Calculations on MoNbSi$_2$ (space group P3m1) with HSE12s yield a D(E) averaged from about 0.2 eV below to about 0.2 eV above E$_F$ of 0.375 states/eV per atom.
With HSE06, we obtain for W$_2$NbZrN$_4$ (space group Pmm2) a D(E) averaged from about 0.2 eV below to about 0.2 eV above E$_F$ of 0.180 states/eV per atom.